- RuNiPtTi (F-43m): MACE-MPA-0 (machine-learned potential) stiffness matrix element C11 166.3 GPa, stiffness matrix element C12 246.3 GPa, stiffness matrix element C44 47.16 GPa
- ZrMo2O8 (P-3m1): r2SCAN+D3(BJ) (remark: doubtful: the cell is unstable against strain in DFT) stiffness matrix element C11 85.46 GPa, stiffness matrix element C12 108.9 GPa, stiffness matrix element C13 25.07 GPa, stiffness matrix element C33 11.98 GPa, stiffness matrix element C44 -13.26 GPa
- TiFe2In (P4/mmm): SevenNet-0 (machine-learned potential) (remark: doubtful: it relaxed to a cell whose proportions differ from the given one's by over 8%) stiffness matrix element C11 127.9 GPa, stiffness matrix element C12 116.3 GPa, stiffness matrix element C13 110.5 GPa, stiffness matrix element C33 173.2 GPa, stiffness matrix element C44 32.14 GPa
- ZrGe4SiN8 (I-4): PBEsol (remark: doubtful: the cell is unstable against strain in DFT) stiffness matrix element C11 111.5 GPa, stiffness matrix element C12 297.5 GPa, stiffness matrix element C13 147.4 GPa, stiffness matrix element C33 221.1 GPa, stiffness matrix element C44 91.65 GPa
- TaMoCo (No. 156): MACE-MPA-0 (machine-learned potential) stiffness matrix element C11 203.9 GPa, stiffness matrix element C12 201.9 GPa, stiffness matrix element C13 134.5 GPa, stiffness matrix element C33 271.6 GPa, stiffness matrix element C44 -54.43 GPa
- Hf3Ir (Pm-3n): MACE-MPA-0 (machine-learned potential) stiffness matrix element C11 202.9 GPa, stiffness matrix element C12 111.1 GPa, stiffness matrix element C44 -57.57 GPa
- Ta5WRu4 (No. 123): PBEsol (remark: doubtful: the cell is unstable against strain in DFT) stiffness matrix element C11 280.8 GPa, stiffness matrix element C12 319.9 GPa, stiffness matrix element C13 206.7 GPa, stiffness matrix element C33 399.6 GPa, stiffness matrix element C44 90.59 GPa
- RbIn2TiCl6 (No. 146): PET-OMat-S (machine-learned potential) stiffness matrix element C11 19.26 GPa, stiffness matrix element C12 18.16 GPa, stiffness matrix element C13 10.50 GPa, stiffness matrix element C33 10.80 GPa, stiffness matrix element C44 3.50 GPa
- Co4Pt3 (No. 139): r²SCAN (remark: doubtful: the cell is unstable against strain in DFT) stiffness matrix element C11 393.7 GPa, stiffness matrix element C12 103.0 GPa, stiffness matrix element C13 238.2 GPa, stiffness matrix element C33 194.3 GPa, stiffness matrix element C44 127.5 GPa
- Cu2CoAl2 (No. 139): PET-OMat-S (machine-learned potential) stiffness matrix element C11 105.2 GPa, stiffness matrix element C12 139.5 GPa, stiffness matrix element C13 99.46 GPa, stiffness matrix element C33 177.4 GPa, stiffness matrix element C44 89.64 GPa
- ZrMnIrSn (No. 216), at the lattice parameters of TiMnIrSn: r²SCAN stiffness matrix element C11 85.81 GPa, stiffness matrix element C12 426.1 GPa, stiffness matrix element C44 138.2 GPa
- TlRhCrO6 (No. 149): SevenNet-0 (machine-learned potential) stiffness matrix element C11 147.0 GPa, stiffness matrix element C12 117.4 GPa, stiffness matrix element C13 54.79 GPa, stiffness matrix element C33 69.08 GPa, stiffness matrix element C44 3.01 GPa